* N3≡Ga• dangling bond near the SiO2/GaN polar-face interfaces, 0.7 Å into the GaN from interface 1, the Ga face, (0001), of GaN against SiO2, total charge 0, reaction: Ga-H + HF → Ga-F + H2: RPBE (remark: one path at one site in one model; the H2 is bound to the site; an end point may not be fully relaxed; more than one step, with one saddle converged; not checked against measurements) activation energy of the forward reaction 0.34 eV
* oxygen vacancy (V_O) close to the interface between amorphous HfO2 and amorphous InGaZnO4, 1.9 Å into the amorphous HfO2 from interface 1, total charge +2, reaction: H in the O vacancy + H on a nearby anion → the vacancy + H2: r²SCAN (remark: one path at one site in one model; the reactants have a lower arrangement; not checked against measurements) activation energy of the forward reaction 0.46 eV, EFS − EIS 0.02 eV
* Si2N2O layer on Si(001), Si dangling bond (backed by three Si, a centre of the Pb family) near the interface, 0.8 Å into the Si from interface 1, total charge 0, reaction: Si-H + H2O → Si-OH + H2: HISS (remark: one path at one site in one model; the bonds that change differ from those named; not checked against measurements) activation energy of the forward reaction 2.27 eV, reverse activation energy 2.40 eV, EFS − EIS -0.13 eV
* a Si dangling bond (backed by three O) near the interface of SiO2 on Si0.75Ge0.25(001) strained to Si, 3.6 Å into the amorphous SiO2 from interface 2, total charge 0, reaction: Si-H → bare Si + H on a nearby anion: RPBE (remark: one path at one site in one model; the same calculation in HSE06 missed its lab check) activation energy of the forward reaction 3.47 eV, reverse activation energy 1.18 eV, EFS − EIS 2.29 eV
* near-interface V_O in a HfO2/SiO2/Si(110) heterostructure, 0.3 Å into the amorphous SiO2 from interface 1, the upper (110) face of Si against SiO2, total charge 0, reaction: Si-Si + H2 → Si-H + H-Si: HSE (remark: one path at one site in one model; not checked against measurements) activation energy of the forward reaction 1.12 eV, reverse activation energy 2.36 eV, EFS − EIS -1.24 eV
* threefold-coordinated Ge atom with one dangling bond and three Ge neighbours, near the interface between HfO2 and Ge(001), 0.7 Å into the Ge from interface 2, the lower (001) face of Ge against HfO2, total charge +1, reaction: Ge-H + H in a bond of the channel → bare Ge + H2: HSE (remark: one path at one site in one model; an end point may not be fully relaxed; may include a change elsewhere in the stack; more than one step, with one saddle converged; the reactants have a lower arrangement; not checked against measurements) activation energy of the forward reaction 0.81 eV
* a regular Si-O bond near the interface of amorphous SiO2 on amorphous InGaZnO4 (model 2), 0.8 Å into the amorphous SiO2 from interface 2, total charge 0, reaction: Si-O + H2O → Si-OH + H-O: HSE (remark: one path at one site in one model; an end point may not be fully relaxed; more than one step, with one saddle converged; not checked against measurements) activation energy of the forward reaction 1.14 eV
* Ga DB (As_2O back-bonded) near Al2O3/In0.5Ga0.5As(001) with cation termination, 0.5 Å into the In0.5Ga0.5As from interface 1, the upper cation-terminated (001) face of In0.5Ga0.5As against Al2O3, total charge 0, reaction: Ga-H → bare Ga + H in a nearby bond: RPBE (remark: one path at one site in one model; the bonds that change differ from those named; not checked against measurements) activation energy of the forward reaction 1.53 eV